Simulation summary

formula	space group	system	method	remark	result
Hg3PbTe4	No. 38	ordered Imm2 structure	PBEsol	doubtful: a label or description may not fit the structure that was computed	density of states N(E) averaged over approximately EF ± 0.4 eV 0.236 states/eV per atom; relative energy E_rel (reference: Amm2 ordering) 0.004 meV per atom
In2AgAu2Pt	No. 160	at a pressure of 3 GPa	PBEsol	-	density of states N(E) averaged over approximately EF ± 0.2 eV 0.384 states/eV per atom
Si4Se5S	C2/m	-	SevenNet-0 (machine-learned potential)	-	average volume per atom 20.9 A^3/atom
RbCuC2	P4/mmm	-	r2SCAN+D3(BJ)	-	calculated smallest valence-to-conduction band gap at the same k-point 2.060 eV
ordered WSe1.5Te0.5	No. 156	-	HSE06	-	calculated smallest valence-to-conduction band gap at the same k-point 1.433 eV
NiMnO2F2	Cmmm	-	rVV10	not the ground state	average volume per atom 10.8 A^3/atom
Co5Ti	No. 216	+2.25% biaxial (001) strain at constant perpendicular cell length	PBEsol	doubtful	elastic strain energy 14.98 meV per atom; mean in-plane stress σ∥ (positive = tensile) 9.539 GPa
Cr8InGa	P4/m	-	PBEsol	-	a-axis length 6.530 angstrom; lattice constant c 2.931 angstrom; crystal density 7.981 g/cm3; average nearest-neighbour interatomic distance 2.446 angstrom; d_min(In–first shell) 2.677 angstrom; d_max from In to its first coordination shell 2.931 angstrom
CdPt2Mo	No. 123	-	PBEsol	-	ΔEf -0.35 eV per atom
Sc2CdCs4Cl12	No. 166	-	r2SCAN	doubtful	electron band mass 2.40 mₑ
TiNbV2N4	P4/mmm	+1% biaxial strain in the (110) plane	PET-MAD-S 1.6 (machine-learned potential)	-	elastic strain energy 3.735 meV per atom; mean in-plane stress σ∥ (positive = tensile) 6.134 GPa
SrKP	No. 129	-	AM05	-	ΔEf -0.75 eV per atom
Li2InGaSe4	I-42m	-	SOGGA	-	average volume per atom 22.6 A^3/atom
C3IN	No. 11	constrained to the C3BrN lattice	r2SCAN+D3(BJ)	doubtful	harmonic mean of the directional hole effective masses 1.185 mₑ
Mo10W	No. 12	-	PBEsol	without LO-TO splitting	highest-frequency Γ mode without LO–TO splitting 264 cm⁻¹
InBiCa2S5	No. 36	at a pressure of 2 GPa	PBEsol	-	calculated Eg 1.45 eV
ZrHfSiO6	No. 156	-	r2SCAN	-	average volume per atom 9.9 A^3/atom
LiAg9	No. 47	-	PET-MAD-S 1.6 (machine-learned potential)	-	average volume per atom 17.2 A^3/atom
Sn2AuSb3	No. 8	ordered Cm structure	r2SCAN	-	average volume per atom 33.9 A^3/atom
Fe2RbCs2F7	No. 139	-	PBE+U	-	a-axis length 4.361 angstrom; lattice constant c 22.97 angstrom
WV3O8	P2/m	+1.2% shear strain between [010] and [001]	PBEsol	-	average nearest-neighbour interatomic distance 1.907 angstrom; d_min(W–first shell) 1.915 angstrom; d_max from W to its first coordination shell 2.005 angstrom
Ni2Co7	Immm	-	PBEsol	-	d_max from Co to its first coordination shell 2.469 angstrom
GeSb	No. 160	constrained to the SiSb lattice	r2SCAN+rVV10	-	density of states N(E) averaged over approximately EF ± 0.2 eV 0.059 states/eV per atom; modulus of rigidity (Hill average) 21.10 GPa; Hill Young's modulus EH 52.27 GPa; elastic stiffness constant C11 112.4 GPa; elastic stiffness constant C12 33.87 GPa; elastic stiffness constant C13 15.66 GPa
Al3NiPt2	No. 122	-	r2SCAN	-	ΔEf -0.71 eV per atom